Simulation summary

Crystal, Symmetry, Method, Electronic contribution to the dielectric constant, ε_ionic, Index of refraction, Birefringence, R (below Eg), Clamped-ion polarisability [Å³ per formula unit]
ZnAl2Se4, I-4, r²SCAN, 5.64, 2.68, 2.37, 0.004, 0.166, 24.5
orthorhombic LuFeO3, Pnma, r²SCAN+U and HSE06, 5.00, 19.3, 2.24, 0.059, 0.146, 7.48